DFT results

1. Ni<sub>1.5</sub>Zn<sub>1.5</sub>V<sub>2</sub>O<sub>8</sub> (Cmce), random mixed crystal: r2SCAN+U mean sizes of spin moments in atomic spheres (Ni) 1.68 μB
2. Co(Sn<sub>0.25</sub>Zr<sub>0.75</sub>)<sub>2</sub> (I4/mcm), random mixed crystal: r2SCAN meta-GGA mean sizes of spin moments in atomic spheres (Co) 0.83 μB, mean sizes of spin moments in atomic spheres (Zr) 0.06 μB
3. CaNi<sub>0.75</sub>Fe<sub>0.25</sub>Si<sub>2</sub>O<sub>6</sub> (C2/c), random mixed crystal: r2SCAN+U mean sizes of spin moments in atomic spheres (Fe) 3.46 μB, mean sizes of spin moments in atomic spheres (Ni) 1.73 μB
4. Cr<sub>0.25</sub>Ni<sub>0.75</sub>B (Cmcm), random mixed crystal: r2SCAN meta-GGA mean sizes of spin moments in atomic spheres (Cr) 0.84 μB
5. Sr0.938Cr0.062O (Fm-3m), random alloy: r2SCAN meta-GGA mean sizes of spin moments in atomic spheres (Cr) 3.22 μB
6. Pb<sub>0.933</sub>Rh<sub>0.067</sub>Se (Fm-3m), random mixed crystal: r2SCAN+rVV10 mean sizes of spin moments in atomic spheres (Rh) 0.67 μB
7. Ru<sub>0.5</sub>Co<sub>0.5</sub> (P6<sub>3</sub>/mmc), random mixed crystal: r2SCAN meta-GGA mean sizes of spin moments in atomic spheres (Co) 1.80 μB, mean sizes of spin moments in atomic spheres (Ru) 0.13 μB
8. (Mn<sub>0.25</sub>Ca<sub>0.75</sub>)<sub>2</sub>SiO<sub>4</sub> (Pnma), random mixed crystal: r2SCAN+U mean sizes of spin moments in atomic spheres (Mn) 4.27 μB